{"formula": "HfO2 (amorphous, surface OH: 6.7 nm⁻²)", "case": "those unreacted O-H bonds that were held in place (4 per cell) around the step O-HfCl3* + H2O → O-HfCl2(OH)* + HCl (earlier: HfCl4 binds at O-H and loses Cl as HCl), simulation cell of 1.2 nm²", "xc": "finite-field PBEsol", "remark": "not checked against measurements; one small patch, and a learned potential made the glass; each bond is taken as a local mode", "total IR intensity of their stretching modes before the reaction step (electric field normal to the surface) [km/mol]": 97}
{"formula": "H-terminated Si(100)-(2×1) (one H per dimer atom)", "case": "those unreacted Si-H bonds that were held in place (3 per cell) around the step Si-H* + MoOCl4 → Si-MoOCl3* + HCl, simulation cell of 1.2 nm²", "xc": "finite-field PBEsol", "remark": "not checked against measurements; the product may have lower forms; each bond is taken as a local mode", "total IR int. of their str. modes (after step, out-of-plane E-field) [km/mol]": 6}
{"formula": "InGaZnO4 (amorphous, surface OH: 6.9 nm⁻²)", "case": "those unreacted O-H bonds that were held in place (6 per cell) around the step O-SnMe3* + H2O → O-SnMe2(OH)* + CH4 (earlier: SnMe4 binds at O-H and loses Me as CH4), simulation cell of 1.2 nm²", "xc": "finite-field PBEsol", "remark": "not checked against measurements; one small patch, and a learned potential made the glass; another conformer than in r2SCAN+rVV10; the product may have lower forms; each bond is taken as a local mode", "total IR int. of their str. modes (after step, out-of-plane E-field) [km/mol]": 58}
{"formula": "(111)-oriented diamond with hydrogen termination (one H per topmost C)", "case": "those unreacted C-H bonds that were held in place (11 per cell) around the step C-H* + MoO2Cl2 → C-MoO2Cl* + HCl, simulation cell of 0.9 nm²", "xc": "finite-field PBEsol", "remark": "not checked against measurements; the product may have lower forms; each bond is taken as a local mode", "total IR int. of their str. modes (after step, out-of-plane E-field) [km/mol]": 74}
{"formula": "α-cristobalite SiO2(101) with 4.9 single silanols per nm²", "case": "those unreacted O-H bonds that were held in place (6 per cell) around the step O-MoCl3(OH)* + H2O → O-MoCl2(OH)2* + HCl (earlier: MoCl5 binds at O-H and loses Cl as HCl, then H2O replaces the grafted group's Cl with OH, releasing HCl), 1.6 nm² cell", "xc": "finite-field PBEsol", "remark": "not checked against measurements; the product may have lower forms; each bond is taken as a local mode", "total IR int. of their str. modes (after step, out-of-plane E-field) [km/mol]": 264}
{"formula": "β-Si3N4(0001) with surface densities of 6.0 nm⁻² for NH2 and 6.0 nm⁻² for NH", "case": "those unreacted N-H bonds that were held in place (21 per cell) around the step N-H* + SiPh(OMe)3 → N-SiPh(OMe)2* + MeOH, simulation cell of 1.5 nm²", "xc": "finite-field PBEsol", "remark": "not checked against measurements; each bond is taken as a local mode", "total IR intensity of their stretching modes before the reaction step (electric field normal to the surface) [km/mol]": 231}
{"formula": "Ge(110) covered with hydrogen except at the reacting site", "case": "those unreacted Ge-H bonds that were held in place (9 per cell) around the step SiH3* → SiH* + H2(g) (at two bonded surface atoms (Ge-SiH3 and Ge-H)), simulation cell of 1.4 nm²", "xc": "finite-field PBEsol", "remark": "not checked against measurements; each bond is taken as a local mode", "total IR intensity of their stretching modes before the reaction step (electric field normal to the surface) [km/mol]": 114}
{"formula": "GaN(10-10) passivated with one NH2 group on every outermost Ga and one H atom on every outermost N", "case": "those unreacted N-H bonds that were held in place (9 per cell) around the step N-H* + HfCl4 → N-HfCl3* + HCl, simulation cell of 1.0 nm²", "xc": "finite-field PBEsol", "remark": "not checked against measurements; the product may have lower forms; each bond is taken as a local mode", "total IR int. of their str. modes (after step, out-of-plane E-field) [km/mol]": 74}